Within r2SCAN+rVV10, an unsupported 7-cation-layer Hf0.5Zr0.5O2 (001) slab cleaved from the tetragonal P42/nmc phase (Miller indices referred to a 3.6 × 3.6 × 5.2 Å cell, alternating Hf and Zr planes, clean surface) (remark: this method missed its lab check) is found to have a change from the bulk in the spacing between cation layers 1 and 2 (counted from the surface, mean of both faces) of 1.8 %, a change from the bulk in the spacing between cation layers 2 and 3 (counted from the surface, mean of both faces) of 0.8 % and a change from the bulk in the spacing between cation layers 3 and 4 (counted from the surface, mean of both faces) of 0.3 %.
an m-HfO2 (110) slab in vacuum (P21/c, 8 cation layers) (38 Å² surface cell, 3 HCl added to each of the top and bottom faces) was studied in r2SCAN+rVV10 (remark: not checked against measurements; some molecules are loosely bound and turn easily; sensitive to the arrangement of H), where its change from the bulk in the spacing between cation layers 1 and 2 (counted from the face with the higher vacuum level) equals 6.2 %, its change from the bulk in the spacing between cation layers 2 and 3 (counted from the face with the higher vacuum level) equals -3.0 %, its change from the bulk in the spacing between cation layers 3 and 4 (counted from the face with the higher vacuum level) equals 2.9 %, its change from the bulk in the spacing between cation layers 4 and 5 (counted from the face with the higher vacuum level) equals -1.1 %, its change from the bulk in the spacing between cation layers 5 and 6 (counted from the face with the higher vacuum level) equals 1.9 % and its change from the bulk in the spacing between cation layers 6 and 7 (counted from the face with the higher vacuum level) equals -1.7 %.
Within r2SCAN+rVV10, an m-ZrO2 (-111) slab in vacuum (P21/c, 8 cation layers) (lateral cell dimensions optimized, as-cut areas used, no adsorbates) (remark: this method missed its lab check) is found to have a change from the bulk in the spacing between cation layers 1 and 2 (counted from the surface, mean of both faces) of 0.8 %, a change from the bulk in the spacing between cation layers 2 and 3 (counted from the surface, mean of both faces) of 0.5 %, a change from the bulk in the spacing between cation layers 3 and 4 (counted from the surface, mean of both faces) of 0.5 % and a change from the bulk in the spacing between cation layers 4 and 5 (counted from the surface, mean of both faces) of 0.4 %.
Within r2SCAN+rVV10, an unsupported (001) thin film of brookite-phase TiO2 with 6 cation layers (indexing cell 9.2 Å × 5.4 Å × 5.1 Å, H2O uptake of 1 per 50 Å² per side) (remark: not checked against measurements) is found to have a change from the bulk in the spacing between cation layers 1 and 2 (counted from the surface, mean of both faces) of -0.6 %, a change from the bulk in the spacing between cation layers 2 and 3 (counted from the surface, mean of both faces) of 0.8 % and a change from the bulk in the spacing between cation layers 3 and 4 (counted from the surface, mean of both faces) of -0.5 %.